DFT results

With DD-RSH-CAM with spin-orbit coupling, we obtain for potassium thioantimonate (K₃SbS₄) [Cmc2₁, no. 36] a calculated band-gap energy of 4.65 eV. With TASK, we obtain for Ga₄HgSb₄Te [R3m, no. 160] a calculated band-gap energy of 0.44 eV.